DFT results

## HgCdO2 (C2/m)
r2SCAN+rVV10 results
crystal density: 9.53 g cm⁻³
decomposition energy (negative if stable): -13 meV/atom
cohesive energy Ec: 2.84 eV atom⁻¹

## hexagonal B3Ni7 (P63mc)
DFT (r2SCAN) results
crystal density: 8.23 g cm⁻³
decomposition energy (negative if stable): 15 meV/atom
cohesive energy Ec: 5.37 eV atom⁻¹
electronic DOS g(EF): 0.48 per eV per atom

## Sr3Sn5 (Cmcm)
DFT (r2SCAN) results
crystal density: 5.60 g cm⁻³
decomposition energy (negative if stable): 22 meV/atom
cohesive energy Ec: 3.34 eV atom⁻¹
electronic DOS g(EF): 0.40 per eV per atom

## β-NaFeO2-type InLiS2
r2SCAN+rVV10 results
crystal density: 3.43 g cm⁻³
decomposition energy (negative if stable): -48 meV/atom
cohesive energy Ec: 3.72 eV atom⁻¹
measured: density = 3.44 g/cm³ (single crystal, annealed, rose-coloured)

## rhombohedral AlAsO3 (R-3)
r2SCAN+D4 results
crystal density: 4.02 g cm⁻³
decomposition energy (negative if stable): 2 meV/atom

## cubic PdPt7 (Fm-3m)
DFT (r2SCAN) results
crystal density: 20.08 g cm⁻³
decomposition energy (negative if stable): -3 meV/atom
cohesive energy Ec: 5.50 eV atom⁻¹

## tetragonal MoPd7 (I4/mmm)
DFT (r2SCAN) results
crystal density: 11.71 g cm⁻³
decomposition energy (negative if stable): 35 meV/atom
cohesive energy Ec: 4.35 eV atom⁻¹
electronic DOS g(EF): 0.78 per eV per atom

## AgMg2InSe4 (Cm)
DFT (r2SCAN) results
crystal density: 4.49 g cm⁻³
decomposition energy (negative if stable): 26 meV/atom
cohesive energy Ec: 3.33 eV atom⁻¹